Computed values

InGaZnO₄ in the amorphous state, Ga atom (bonded to 5 O; 3.37 Å from the defect) at an O vacancy holding two H (charge +2; as one H on metal and a hydroxyl; the missing O was bonded to 3 In and 1 Zn; nearest metals In at 2.0 Å, In at 2.3 Å, In at 2.4 Å, Zn at 2.4 Å and Zn at 3.0 Å)
functional: r²SCAN
remark: such values missed their lab check; a learned potential made the glass
⁷¹Ga NMR quadrupolar coupling parameter C_Q: -22.6 MHz
quadrupolar asymmetry: 0.30